We ran r²SCAN on a (10-10)-oriented surface of Tl3V5O14 (P31m, No. 157) (top layer O, then Tl) and found that its specific surface energy is 0.43 J m⁻².
We ran r²SCAN+rVV10 on a (100)-oriented surface of CaSnP (P4/nmm, No. 129) (top layer CaSnP, then CaSnP) and found that its specific surface energy is 0.97 J m⁻².
When a (100)-oriented surface of Ti4CrSi3 (I4/mcm, No. 140) (top layer Ti, then Si) is calculated with r²SCAN, the specific surface energy is 2.38 J m⁻².
We ran r²SCAN+rVV10 on a (010)-oriented surface of Sn5Se7 (C2/m, No. 12) (top layer Sn5Se7, then Sn5Se7) and found that its specific surface energy is 0.42 J m⁻².
We ran r²SCAN on a (10-10)-oriented surface of La3AgGeS7 (P63, No. 173) (top layer S, then S and La) and found that its specific surface energy is 0.63 J m⁻².
When a (010)-oriented surface of MnGa2F6 (C2/c, No. 15) (top layer 2 F, then 2 F and 2 Ga) is calculated with r²SCAN+U, the specific surface energy is 0.40 J m⁻².
When a (001)-oriented surface of Ga2AlVO6 (C2/c, No. 15) (top layer O, then 2 O) is calculated with r²SCAN+U, the specific surface energy is 1.61 J m⁻².
We ran r²SCAN on a (11-20)-oriented surface of Yb2Pb (P63/mmc, No. 194) (top layer Yb2Pb, then Yb2Pb) and found that its specific surface energy is 0.80 J m⁻².
We ran r²SCAN on a (110)-oriented surface of YGaF6 (Fm-3m, No. 225) (top layer 2 F, then YGaF2) and found that its specific surface energy is 1.24 J m⁻².
When a (010)-oriented surface of La4CoSnBi (Cmcm, No. 63) (top layer La, then La and SnBi) is calculated with r²SCAN, the specific surface energy is 0.52 J m⁻².
We ran r²SCAN on a (01-12)-oriented surface of calcite-type AlBO3 (top layer a half-occupied layer of BO, then O) and found that its specific surface energy is 1.50 J m⁻².
When a (001)-oriented surface of Mg2ZnN2 (I4/mmm, No. 139) (top layer Mg, then N) is calculated with r²SCAN, the specific surface energy is 1.16 J m⁻².
We ran r²SCAN on a (010)-oriented surface of CePtAl2 (Cmcm, No. 63) (top layer Ce, then 2 Al) and found that its specific surface energy is 1.15 J m⁻².
We ran r²SCAN on a (01-12)-oriented surface of Ba3Ru2O9 (R-3c, No. 167) (top layer O, then BaO) and found that its specific surface energy is 0.39 J m⁻².
We ran r²SCAN+rVV10 on the (11-2) surface of C3H5LiO4 (P21/c) (ending in H (out of Li2H5CO) over Li2H4CO (out of Li2H5CO) and HO3) and found that its specific surface energy is 0.33 J m⁻².
When a (001)-oriented surface of Ti5Si3 (I4/mcm, No. 140) (top layer a half-occupied layer of Si, then 2 Ti) is calculated with r²SCAN, the specific surface energy is 2.13 J m⁻².